r²SCAN+rVV10//rev-vdW-DF2 predicts that the reaction Ru(CH2CHCHCH2)(PhEt)* → Ru(CH2CHCHCH2)* + PhEt* on Ru(0001) precovered with 0.6 PhEt per nm² (1.59 nm² cell, PhEt: ethylbenzene) (remark: the same calculation in rev-vdW-DF2 missed its lab check on clean surfaces' barriers; the top lies below the separated reactants or products) has a transition-state energy relative to the gas-phase reactant of -3.60 eV.